Calculated properties

Compound & Space group & Method & Longitudinal sound speed of a polycrystal [km/s] & Shear sound speed of a polycrystal [km/s] & Debye temperature from the elastic constants [K] \\
\hline
Mg$_{9}$HfV$_{3}$O$_{14}$ & Pm, no. 6 & r²SCAN+U, from the elastic constants & 7.76 & 4.74 & 720 \\